Computed values

According to ωB97M-V//r2SCAN+rVV10, the reaction Sn* + 4 F* + 3 iPrOH(g) → Sn vacancy + SnF(OiPr)3(g) + 3 HF(g) at a top Sn atom (originally bonded to 5 O and 1 F) on fluorine-terminated rutile SnO$_{2}$(110) at 9.3 F nm⁻² (1.29 nm² cell) (remark: r2SCAN+rVV10 missed its lab check on which materials etch; sensitive to the slab's thickness) has an overall reaction energy per atom removed of 6.57 eV.

At the RPBE//r2SCAN+rVV10 level, the reaction Al* + 3 F* + 2 pyridine(g) → Al vacancy + AlF3(py)2(g) (py = pyridine) at a top Al atom (originally bonded to 5 F) on amorphous AlF$_{3}$ (1.39 nm² cell) (remark: not checked against measurements; one site of one small amorphous model) shows an overall reaction energy per atom removed of 0.49 eV.

At the r2SCAN+rVV10 level, the etch reaction CdF2(s) + TMEDA(g) → CdF2(TMEDA)(g) (TMEDA = tetramethylethylenediamine) of CdF$_{2}$ bulk (Fm-3m) shows an overall reaction energy per atom removed of 1.64 eV.

According to HSE06-D3(BJ)//r2SCAN+rVV10, the etch reaction SrF2(s) + HCOOH(g) → SrF(HCOO)(g) + HF(g) of SrF$_{2}$ bulk (Fm-3m) (remark: only r2SCAN+rVV10 has a lab check's verdict) has an overall reaction energy per atom removed of 4.15 eV.

According to RPBE//r2SCAN+rVV10, the etch reaction ZnF2(s) + 2 Hacnac(g) → Zn(acnac)2(g) + 2 HF(g) (acnac = 4-iminopent-2-en-2-olate) of bulk ZnF2 (P42/mnm) (remark: only r2SCAN+rVV10 has a lab check's verdict) has an overall reaction energy per atom removed of 0.91 eV.

According to HSE06-D3(BJ)//r2SCAN+rVV10, the etch reaction LiF(s) + NH3(g) → Li(NH2)(g) + HF(g) of LiF bulk (Fm-3m) (remark: only r2SCAN+rVV10 has a lab check's verdict) has an overall reaction energy per atom removed of 4.74 eV.

According to HSE06-D3(BJ)//r2SCAN+rVV10, the reaction Hf* + 4 F* + 3 Hhfac(g) → Hf vacancy + HfF(hfac)3(g) + 3 HF(g) at a top Hf atom (originally bonded to 6 F; already out on the surface, 6.3 Å from its lattice site) on fluorinated m-HfO$_{2}$(-111) with 18.3 F/nm² (in a rebuilt form of the surface, 1.31 nm² cell) (remark: r2SCAN+rVV10 missed its lab check on which materials etch; the surface has many rebuilt forms, and lower ones may exist; the surface is metastable, as it has a lower form) has an overall reaction energy per atom removed of 2.00 eV.

At the HSE06-D3(BJ)//r2SCAN+rVV10 level, the reaction Pb* + 2 F* + C2H6(g) → Pb vacancy + PbF(C2H5)(g) + HF(g) at a top Pb atom (originally bonded to 7 F) on β-PbF$_{2}$ (111) surface (1.35 nm² cell) (remark: r2SCAN+rVV10 missed its lab check on which materials etch; may include a rearrangement of the surface; the vacancy's form may be peculiar to r2SCAN+rVV10) shows an overall reaction energy per atom removed of 4.70 eV.

According to ωB97M-V//r2SCAN+rVV10, the etch reaction ZrF4(s) + 2 Hacnac(g) → ZrF2(acnac)2(g) + 2 HF(g) (acnac = 4-iminopent-2-en-2-olate) of ZrF$_{4}$ bulk (C2/c) (remark: only r2SCAN+rVV10 has a lab check's verdict) has an overall reaction energy per atom removed of 2.43 eV.

At the RPBE//r2SCAN+rVV10 level, the reaction Hf* + 4 F* + 2 Hacac(g) → Hf vacancy + HfF2(acac)2(g) + 2 HF(g) at a top Hf atom (originally bonded to 6 F) on amorphous HfOF$_{2}$ (1.39 nm² cell) (remark: r2SCAN+rVV10 missed its lab check on which materials etch; one site of one small amorphous model) shows an overall reaction energy per atom removed of 0.95 eV.

At the rev-vdW-DF2//r2SCAN+rVV10 level, the reaction Y* + 3 F* + 2 Hhfac(g) → YF(hfac)2(g) + 2 HF(g) at the added Y atom (originally bonded to 6 F) on YF$_{3}$(010) with one added YF$_{3}$ unit (1.66 nm² cell) (remark: r2SCAN+rVV10 missed its lab check on which materials etch) shows an overall reaction energy per atom removed of 1.79 eV.

At the rev-vdW-DF2//r2SCAN+rVV10 level, the etch reaction InF3(s) + 2 iPrOH(g) → InF(OiPr)2(g) + 2 HF(g) of InF$_{3}$ bulk (R-3c) (remark: only r2SCAN+rVV10 has a lab check's verdict) shows an overall reaction energy per atom removed of 3.30 eV.